Simulation summary

[harmonic transition-state theory on rev-vdW-DF2] the reaction BH3* → BH2* + H* on Ir(111) precovered with 2.5 Me-amd per nm², 1.61 nm² cell, Me-amd: N,N'-dimethylacetamidinate (remark: this method missed its lab check on clean surfaces' barriers; any barrier to entering the layer is left out; no saddle was found on the path; further bonds break past the saddle): log10 of the reaction probability per collision from the gas (300 °C, if the layer doesn't block it) = 0.0
[harmonic transition-state theory on optB88-vdW//rev-vdW-DF2] the reaction HCOOH* → COOH* + H* on Ru(0001) precovered with 5.9 Cl per nm², 1.02 nm² cell (remark: the same calculation in rev-vdW-DF2 missed its lab check on clean surfaces' barriers; any barrier to entering the layer is left out): log10 of the reaction probability per collision from the gas (300 °C, if the layer doesn't block it) = -3.2
[harmonic transition-state theory on rev-vdW-DF2] the reaction MoH2Cp2* → MoH2(cyclo[CCHCHCHCH])(Cp)* + H* on Mo(321) precovered with 10.8 NH per nm², 1.67 nm² cell (remark: this method missed its lab check on clean surfaces' barriers; may be too fast, as any rise to the separated fragments isn't counted): log10 of the reaction probability per collision from the gas (300 °C, if the layer doesn't block it) = -7.1
[harmonic transition-state theory on RPBE//rev-vdW-DF2] the reaction CoCp(CO)2* → CoCp(CO)* + CO* on Co/Si-terminated CoSi(100) precovered with 5.1 CH3 per nm², 1.56 nm² cell (remark: may be too fast, as any rise to the separated fragments isn't counted): log10 of the reaction probability per collision from the gas (300 °C, if the layer doesn't block it) = -18.2
[harmonic transition-state theory on r2SCAN+rVV10//rev-vdW-DF2] bond scission in SiH3N(CH3)2* yielding SiH2N(CH3)2* + H* on Si-terminated NbSi2(10-12) after adsorption of an additional 13.7 Si atoms nm⁻², 1.53 nm² cell (remark: the same calculation in rev-vdW-DF2 missed its lab check on clean surfaces' barriers; the layer has a lower arrangement that the search missed; the barrier may be too high, as the path starts above the reactants' lowest state; may be too fast, as any rise to the separated fragments isn't counted): log10 of the reaction probability per collision from the gas (300 °C) = -4.1
[harmonic transition-state theory on RPBE//rev-vdW-DF2] splitting of surface-bound Ni(CH2CHCH2)2 into surface-bound Ni(CH2CHCH2)(CH2CHCH) and H on the Ni/Si-terminated (111) face of NiSi already carrying 5.2 adsorbed chlorine atoms per square nanometer, 1.16 nm² cell (remark: the barrier may be too high, as the path starts above the reactants' lowest state; the layer rearranges into a higher form than its reference, and a lower one may exist; the search may have missed a lower arrangement of the layer; may be too fast, as any rise to the separated fragments isn't counted): log10 of the reaction probability per collision from the gas (300 °C, if the layer doesn't block it) = -22.7
[harmonic transition-state theory on RPBE//rev-vdW-DF2] the reaction Rh(acac)(CO)2* → Rh(acac)(CO)* + CO* on Rh(111) precovered with 7.6 CO per nm², 1.57 nm² cell, acac: acetylacetonate (remark: may be too fast, as any rise to the separated fragments isn't counted): log10 of the reaction probability per collision from the gas (300 °C, if the layer doesn't block it) = -12.4
[harmonic transition-state theory on optB88-vdW//rev-vdW-DF2] bond scission in AlI3* yielding AlI2* + I* on Al-terminated Al3Ti(110) after adsorption of an additional 17.1 Al atoms nm⁻², 1.4 nm² cell (remark: the same calculation in rev-vdW-DF2 missed its lab check on clean surfaces' barriers; may be too fast, as any rise to the separated fragments isn't counted): log10 of the reaction probability per collision from the gas (300 °C) = 0.0
[harmonic transition-state theory on RPBE//rev-vdW-DF2] dissociation of adsorbed SiHCl3 into adsorbed SiHCl2 and adsorbed Cl on the Si-terminated (110) surface of Mo3Si precovered with 8.9 Cl per nm², 1.35 nm² cell (remark: the saddle has no imaginary mode on a rigid slab; the surface itself rearranges; the layer rearranges into a higher form than its reference, and a lower one may exist; DFT didn't follow the whole path; the saddle is mainly another motion than the bond's breaking): log10 of the reaction probability per collision from the gas (300 °C, if the layer doesn't block it) = -49.4
[harmonic transition-state theory on RPBE//rev-vdW-DF2] the reaction Mo(PF3)6* → Mo(PF3)5* + PF3* on Si-terminated tetragonal MoSi2(112) precovered with 1.8 PF3 per nm², 1.65 nm² cell (remark: counts from the reactant's rearranged layer; may be too fast, as any rise to the separated fragments isn't counted): log10 of the reaction probability per collision from the gas (300 °C, if the layer doesn't block it) = -22.8
[harmonic transition-state theory on RPBE//rev-vdW-DF2] reaction Al(N(CH3)2)3* → Al(N(CH3)2)2* + N(CH3)2* on Al-terminated RuAl(100) precovered with 1.9 tmm per nm², 1.61 nm² cell, tmm: trimethylenemethane (remark: may be too fast, as any rise to the separated fragments isn't counted): log10 of the reaction probability per collision from the gas (300 °C, if the layer doesn't block it) = -16.5
[harmonic transition-state theory on optB88-vdW//rev-vdW-DF2] SiH2I2* ⟶ SiH2I* + I* on a 17.7 nm⁻² Pt-precovered, Si-terminated PtSi(011) surface (b < a < c), 1.58 nm² cell (remark: the same calculation in rev-vdW-DF2 missed its lab check on clean surfaces' barriers; the saddle is mainly another motion than the bond's breaking; further bonds break past the saddle): log10 of the reaction probability per collision from the gas (300 °C) = 0.0